Simulation summary

Q: What does r2SCAN give for an In atom (bonded to 6 O; 3.85 Å from the defect) at an O vacancy (charge +2; the missing O was bonded to 3 In and 1 Zn; nearest metals In at 2.2 Å, Zn at 2.3 Å, In at 2.4 Å, In at 2.6 Å and Ga at 3.1 Å) in glassy InGaZnO4 (remark: not checked against measurements; a learned potential made the glass; without the cell's charged background, about 0.2 eV higher per unit of positive charge; with the core hole its sign may differ)?
A: The ΔE_B(In 1s, initial state) with respect to the pristine-film In average is 0.49 eV and the change in the atom's initial-state In 1s binding energy on introducing the defect is 0.47 eV.